{"compound": "tetragonal Tm4Si2O7S3", "space_group": "#141", "method": "r2SCAN", "crystal density [g/cc]": 7.02, "decomposition energy ΔEd (compound minus competing phases) [meV per atom]": 17, "observed": "density 6.942 g/cm³ (calculated from X-ray cell)"}
{"compound": "trigonal La4Be61Si6", "space_group": "#150", "method": "r2SCAN", "crystal density [g/cc]": 2.92, "decomposition energy ΔEd (compound minus competing phases) [meV per atom]": 28, "cohesive energy [eV atom⁻¹]": 3.98, "total density of states (TDOS) at EF [per eV per atom]": 0.12}
{"compound": "triclinic CuIn3Se5", "space_group": "#1", "method": "r2SCAN+rVV10", "crystal density [g/cc]": 5.55, "decomposition energy ΔEd (compound minus competing phases) [meV per atom]": 4, "cohesive energy [eV atom⁻¹]": 3.45}
{"compound": "RaPbS2", "space_group": "P21/c", "method": "r2SCAN", "crystal density [g/cc]": 6.19, "decomposition energy ΔEd (compound minus competing phases) [meV per atom]": -9, "cohesive energy [eV atom⁻¹]": 4.02}
{"compound": "trigonal Pr2Ti3O9", "space_group": "#165", "method": "r2SCAN", "crystal density [g/cc]": 5.48, "decomposition energy ΔEd (compound minus competing phases) [meV per atom]": 45}
{"compound": "Cs2TlBiSe3", "space_group": "P213", "method": "r2SCAN+rVV10", "crystal density [g/cc]": 5.79, "decomposition energy ΔEd (compound minus competing phases) [meV per atom]": 19, "cohesive energy [eV atom⁻¹]": 2.99}
{"compound": "monoclinic SiC (silicon carbide)", "space_group": "#6", "method": "r2SCAN", "crystal density [g/cc]": 3.18, "cohesive energy [eV atom⁻¹]": 6.32, "observed": "SiC (α (6H), P63mc): density 3.2 g/cm³; SiC (β (cubic), F-43m): cohesive energy 6.34 eV per atom"}
{"compound": "tetragonal Ni2W4O11Te2", "space_group": "#139", "method": "r2SCAN", "crystal density [g/cc]": 7.14, "decomposition energy ΔEd (compound minus competing phases) [meV per atom]": 51, "cohesive energy [eV atom⁻¹]": 5.86, "total density of states (TDOS) at EF [per eV per atom]": 0.20}
{"compound": "cubic TiMo3C3", "space_group": "#221", "method": "r2SCAN", "crystal density [g/cc]": 7.88, "cohesive energy [eV atom⁻¹]": 6.66, "total density of states (TDOS) at EF [per eV per atom]": 0.454}
{"compound": "hexagonal La2Th3Ge3C", "space_group": "#193", "method": "r2SCAN", "crystal density [g/cc]": 8.65, "cohesive energy [eV atom⁻¹]": 5.77, "total density of states (TDOS) at EF [per eV per atom]": 0.701}
{"compound": "tetragonal PdSc2Te2", "space_group": "#139", "method": "r2SCAN+rVV10", "crystal density [g/cc]": 6.26, "cohesive energy [eV atom⁻¹]": 4.60, "total density of states (TDOS) at EF [per eV per atom]": 0.505}
{"compound": "orthorhombic Pd2Hg2Al", "space_group": "#65", "method": "r2SCAN", "crystal density [g/cc]": 12.15, "decomposition energy ΔEd (compound minus competing phases) [meV per atom]": 24, "total density of states (TDOS) at EF [per eV per atom]": 0.31}
{"compound": "CaO3", "space_group": "Aea2", "method": "r2SCAN+rVV10", "crystal density [g/cc]": 3.08, "decomposition energy ΔEd (compound minus competing phases) [meV per atom]": 83, "cohesive energy [eV atom⁻¹]": 4.29}
{"compound": "monoclinic KTaW5S12", "space_group": "#6", "method": "r2SCAN+rVV10", "crystal density [g/cc]": 5.84, "decomposition energy ΔEd (compound minus competing phases) [meV per atom]": -6, "cohesive energy [eV atom⁻¹]": 5.67}
{"compound": "Li2ZnSi", "space_group": "P63/mmc", "method": "r2SCAN", "crystal density [g/cc]": 2.86, "decomposition energy ΔEd (compound minus competing phases) [meV per atom]": -46, "cohesive energy [eV atom⁻¹]": 2.64, "total density of states (TDOS) at EF [per eV per atom]": 0.09}
{"compound": "orthorhombic Ba10RuO11", "space_group": "#71", "method": "r2SCAN", "crystal density [g/cc]": 6.14, "decomposition energy ΔEd (compound minus competing phases) [meV per atom]": 25, "cohesive energy [eV atom⁻¹]": 5.23}
{"compound": "tetragonal TcSn15Ge32Si16", "space_group": "#81", "method": "r2SCAN", "crystal density [g/cc]": 4.94, "decomposition energy ΔEd (compound minus competing phases) [meV per atom]": 98, "cohesive energy [eV atom⁻¹]": 3.90, "total density of states (TDOS) at EF [per eV per atom]": 0.00}
{"compound": "cubic IrBe2Al", "space_group": "#216", "method": "r2SCAN", "crystal density [g/cc]": 8.58, "cohesive energy [eV atom⁻¹]": 4.93, "total density of states (TDOS) at EF [per eV per atom]": 0.325}
{"compound": "CuCd26Se26Br", "space_group": "F-43m", "method": "r2SCAN", "crystal density [g/cc]": 5.50, "decomposition energy ΔEd (compound minus competing phases) [meV per atom]": 13, "cohesive energy [eV atom⁻¹]": 2.57}
{"compound": "Mg7Nb18O36", "space_group": "P-3m1", "method": "r2SCAN", "crystal density [g/cc]": 5.68, "decomposition energy ΔEd (compound minus competing phases) [meV per atom]": 102, "cohesive energy [eV atom⁻¹]": 6.43, "total density of states (TDOS) at EF [per eV per atom]": 0.11}
{"compound": "monoclinic Ca8Gd15AuO32", "space_group": "#12", "method": "HSE06", "crystal density [g/cc]": 6.13, "decomposition energy ΔEd (compound minus competing phases) [meV per atom]": 86}
{"compound": "monoclinic Sc5Te4Se4", "space_group": "#13", "method": "r2SCAN+rVV10", "crystal density [g/cc]": 4.93, "cohesive energy [eV atom⁻¹]": 4.78, "total density of states (TDOS) at EF [per eV per atom]": 0.317}
{"compound": "Pt2CuB", "space_group": "Immm", "method": "r2SCAN", "crystal density [g/cc]": 15.52, "decomposition energy ΔEd (compound minus competing phases) [meV per atom]": 5, "cohesive energy [eV atom⁻¹]": 5.59, "total density of states (TDOS) at EF [per eV per atom]": 0.25}
{"compound": "rhombohedral antimony(III) selenide", "method": "r2SCAN+rVV10", "crystal density [g/cc]": 5.87, "decomposition energy ΔEd (compound minus competing phases) [meV per atom]": 17, "cohesive energy [eV atom⁻¹]": 3.01, "observed": "Sb2Se3 (Pnma): density 5.81 g/cm³ (300 K), cohesive energy 2.82 eV per atom (heats of formation)"}